Calculated properties

At the r2SCAN level, TiNi2LiO6 (space group R3, rhombohedral) shows a net magnetization of 0.30 μB/atom.

At the PBE level, Pd9As (space group C2/m) shows a net magnetization of 0.00 μB/atom.

According to r2SCAN+U, Ti2NiMgO6 (space group R-3, rhombohedral) (remark: the magnetic order is undecided) has a net magnetization of 0.20 μB/atom.

According to r2SCAN+rVV10, Ni2BaSb2 (space group I4/mmm, tetragonal) has a net magnetization of 0.00 μB/atom.

According to PBE, InBa2LiO4 (space group Fddd, orthorhombic) has a net magnetization of 0.00 μB/atom.

According to r2SCAN, Ti2LiO4 spinel has a net magnetization of 0.08 μB/atom.

At the r2SCAN+rVV10 level, CaSrS2 (space group P-3m1, trigonal) shows a net magnetization of 0.00 μB/atom.

At the r2SCAN level, CoUP2 (space group P4/nmm, tetragonal) shows a net magnetization of 0.66 μB/atom.

According to PBE, AlPdIrMg (space group F-43m, cubic) has a net magnetization of 0.00 μB/atom.

At the r2SCAN level, NbCo2O6 (space group P-31m, trigonal) shows a net magnetization of 0.11 μB/atom.

According to r2SCAN, VNiLiF6 (space group P42nm, tetragonal) has a net magnetization of 0.00 μB/atom.

According to PBE, Al2Co2Si (space group P-4c2, tetragonal) has a net magnetization of 0.00 μB/atom.